First-principles data

PBEsol gives Cu2CoCrO4 (C2/m) (-2.4% biaxial strain in the (001) plane) a highest Γ-point phonon frequency of the simulation cell of 716.9 1/cm, a largest on-site spin moment of 2.254 μ_B and an average in-plane stress (σ_xx + σ_yy)/2 (tensile > 0) of -6.350 GPa.
GFN1-xTB (tight binding) gives TiV2C2N (C2) a highest Γ-point phonon frequency of the simulation cell of 624.1 1/cm and a ΔE_mix vs. Immm Ti3C2N and Immm V3C2N of -129.1 meV atom⁻¹.
MACE-MPA-0+D3(BJ) (machine-learned potential) gives SbP3S2Se4 (Cm) a highest Γ-point phonon frequency of the simulation cell of 372.1 1/cm.
r2SCAN gives SrZnTeO5 (C2/c) a highest Γ-point phonon frequency of the simulation cell of 792.4 1/cm.
PET-OMat-S (machine-learned potential) gives VPd (P4/nmm) a highest Γ-point phonon frequency of the simulation cell of 257.7 1/cm.
PBEsol predicts that ordered Cd0.25Hg0.75SnSe (P3m1) (remark: doubtful: differences from other cells or methods may come from unequal k-meshes, smearings or other settings) has a highest Γ-point phonon frequency of the simulation cell of 153.7 1/cm.
PBEsol predicts that BaSrTlTaO6 (F-43m) has a highest Γ-point phonon frequency of the simulation cell of 823.7 1/cm.
rVV10 gives K2ThI2Br4 (C2/m) a highest Γ-point phonon frequency of the simulation cell of 169.9 1/cm.
PBEsol gives SrO (P6_3/mmc) a highest Γ-point phonon frequency of the simulation cell of 470.2 1/cm.
r2SCAN gives ordered Mg0.25Cd0.75Se (P-43m) a highest Γ-point phonon frequency of the simulation cell of 276.6 1/cm and a ΔE_mix vs. F-43m MgSe and F-43m CdSe of 1.666 meV atom⁻¹.
r2SCAN gives K4SiCN4 (C2/m) a highest Γ-point phonon frequency of the simulation cell of 1965 1/cm.
PBEsol predicts that rock-salt NaCl (Fm-3m) has a highest Γ-point phonon frequency of the simulation cell of 186.3 1/cm.
r2SCAN gives MnZn3Te4 (P-42m) (+1.6% biaxial strain in the (110) plane) a highest Γ-point phonon frequency of the simulation cell of 205.7 1/cm, a largest on-site spin moment of 4.499 μ_B, an elastic strain energy of 3.998 meV atom⁻¹ and an average in-plane stress (σ_xx + σ_yy)/2 (tensile > 0) of 1.355 GPa.
MACE-MPA-0 (machine-learned potential) gives Mn2GaSi (Immm) a highest Γ-point phonon frequency of the simulation cell of 276.7 1/cm.
LDA gives MoOBr2Cl2 (P1) a highest Γ-point phonon frequency of the simulation cell of 935.3 1/cm.
MACE-MPA-0 (machine-learned potential) predicts that CdPbS2 (P4/mmm) has a highest Γ-point phonon frequency of the simulation cell of 173.4 1/cm and a ΔE_mix vs. Fm-3m PbS and Fm-3m CdS of 63.90 meV atom⁻¹.
PET-OMat-S (machine-learned potential) gives FeC2 (Immm) a highest Γ-point phonon frequency of the simulation cell of 1372 1/cm.
PBEsol gives LiLuSiCO6 (R3) a highest Γ-point phonon frequency of the simulation cell of 1370 1/cm.
SevenNet-l3i5 (machine-learned potential) predicts that Cu2ZnGeSe2S2 (C2) has a highest Γ-point phonon frequency of the simulation cell of 312.5 1/cm and a ΔE_mix vs. I-42m Cu2ZnGeSe4 and I-42m Cu2ZnGeS4 of 3.677 meV atom⁻¹.
r2SCAN gives ZnFeP2O7 (P1) a highest Γ-point phonon frequency of the simulation cell of 1116 1/cm and a largest on-site spin moment of 3.477 μ_B.
PBEsol gives ordered Sr0.5Ca0.5F2 (P4/mmm) a highest Γ-point phonon frequency of the simulation cell of 378.5 1/cm and a ΔE_mix vs. Fm-3m CaF2 and Fm-3m SrF2 of 14.54 meV atom⁻¹.
EAM (force field) predicts that Ta3Pt2 (Fmmm) (remark: doubtful: it relaxed to a cell whose proportions differ from the given one's by over 8%) has a highest Γ-point phonon frequency of the simulation cell of 160.7 1/cm.
r2SCAN predicts that AgTlSnCl3F3 (P1) has a highest Γ-point phonon frequency of the simulation cell of 517.5 1/cm and a ΔE_mix vs. P312 AgTlSnF6 and P312 AgTlSnCl6 of -24.74 meV atom⁻¹.
MACE-MPA-0 (machine-learned potential) predicts that ordered Si0.5Sn0.25Ge0.25 (Fmm2) has a highest Γ-point phonon frequency of the simulation cell of 313.1 1/cm.